Compound & Space group & Case & measured & Functional & Remark & CBM depth below vacuum [eV] \\
\hline
CaYCuS$_{3}$ & Cmcm, orthorhombic & (010)-oriented surface, outermost layer Ca, subsurface 2 S, from the bulk band edges & - & HSE06 & - & 1.81 \\
MgAlF$_{5}$ & Immm, orthorhombic & (010)-oriented surface, outermost layer F, subsurface MgAlF$_{3}$, from the bulk band edges & - & HSE06 & - & 1.71 \\
CrSn(PO$_{4}$)$_{2}$ & P2$_{1}$/m, monoclinic & (010)-oriented surface, outermost layer 2 O, subsurface CrSnP$_{2}$O$_{4}$, from the bulk band edges & - & HSE06 & - & 4.90 \\
KAuO$_{2}$ (potassium aurate(III)) & Pmmm, orthorhombic & (011)-oriented surface, outermost layer O, subsurface KAu, from the bulk band edges & - & r2SCAN & - & 3.63 \\
GeSi15 & P-1 & (113) surface, ending in GeSi15 over GeSi15, from the bulk band edges & - & HSE06 & - & 4.12 \\
Zn$_{2}$MoO$_{4}$(SeO$_{3}$) & P2$_{1}$, monoclinic & (101)-oriented surface, outermost layer O, subsurface O, Se (out of MoOSe), MoO (out of MoOSe), 2 O, ZnO$_{2}$ and Zn, from the bulk band edges & - & HSE06 & - & 4.16 \\
Si2Se3S & Cm & (100) surface, ending in Se over S, from the bulk band edges & - & r2SCAN+rVV10 & - & 3.86 \\
Cu$_{2}$O (red copper oxide) & Cmcm, orthorhombic & (021)-oriented surface, outermost layer half a plane of Cu, subsurface Cu and O, from the bulk band edges & Cu2O (Pn-3m): electron affinity = 3.1 eV (approximate value) & r2SCAN & - & 4.16 \\
Cd$_{2}$Zn$_{2}$Te$_{3}$Se & C2, monoclinic & (30$\bar{1}$)-oriented surface, outermost layer ZnTe, subsurface Cd$_{2}$TeSe, from the bulk band edges & - & r2SCAN+rVV10 & - & 4.20 \\
Er(SeO3)Cl & Pnma & (010) surface, ending in O over ErSeOCl, from the bulk band edges & - & r2SCAN & 4f levels left out & 2.83 \\
RbZn4(BO3)3 & P2/c & (101) surface, ending in 2 O over Zn and B, from the bulk band edges & - & HSE06 & - & 2.82 \\
SrHfO$_{3}$ (strontium hafnium oxide) & Pnma, orthorhombic & (001)-oriented surface, outermost layer 2 O, subsurface O, from the bulk band edges & - & r2SCAN & - & 1.61 \\
Sb2F7 & P21/m & (101) surface, ending in F over 3 F, from the bulk band edges & - & r2SCAN+rVV10 & - & 4.01 \\
Ba$_{2}$YAg$_{5}$S$_{6}$ & C2/m, monoclinic & (010)-oriented surface, outermost layer Ba$_{2}$YAg$_{5}$S$_{6}$, subsurface Ba$_{2}$YAg$_{5}$S$_{6}$, from the bulk band edges & - & r2SCAN & - & 3.01 \\
hexagonal KSF & P6$_{3}$mc, hexagonal & (21$\bar{3}$0)-oriented surface, outermost layer F, subsurface F, half a plane of F, half a plane of K, half a plane of F, F, KSi and F, from the bulk band edges & - & HSE06 & - & 0.06 \\
C$_{2}$H$_{6}$N$_{4}$O$_{4}$PRb & Fdd2, orthorhombic & (110)-oriented surface, outermost layer H, subsurface O (out of O$_{2}$H$_{2}$), N, C (out of CH), H, H (out of CH), H, ON, OH$_{2}$ (out of O$_{2}$H$_{2}$), 2 N and O, from the bulk band edges & - & HSE06 & - & 0.54 \\